amorphous InGaZnO4 of low density (5.24 g/cm³), O atom (bonded to 1 In and 2 Zn; 3.30 Å from the defect) at interstitial H (charge +1; as a hydroxyl; nearest metals Zn at 2.4 Å, In at 2.5 Å, In at 2.7 Å, In at 2.7 Å and Zn at 3.6 Å) by DFT (r2SCAN) (remark: such values missed their lab check; a learned potential made the glass) → quadrupole coupling C_Q of ¹⁷O 5.17 MHz, field-gradient asymmetry η 0.14